* NaSnBr3, two-dimensional (2D) nanosheet: HSE06 electron affinity 3.75 eV
* InRhO3 (space group Pnma), (001) surface, 10.5 Å film: PBEsol electron affinity 4.67 eV
* Cd5S3Te2(11-20) surface (space group #160), 8.6 Å film: HSE06 electron affinity 3.85 eV
* K2HgTe2(110) surface (space group #12), 14.6 Å film: PBEsol electron affinity 1.87 eV
* Rb2TeCl6 (space group I4/m), (101) surface, 17.7 Å film: PBEsol electron affinity 3.57 eV
* Rb2PBr5 (space group I4mm), (100) surface, 11.6 Å film: PBEsol electron affinity 3.47 eV
* SnGeSe4(101) surface (space group #112), 15.1 Å film: HSE06 electron affinity 4.57 eV
* Ac2S2Te(10-11) surface (space group #164), 11.1 Å film: r²SCAN electron affinity 1.40 eV